Y3In3SeS5 (Cm) / r2SCAN / formation energy per atom -1.62 eV/atom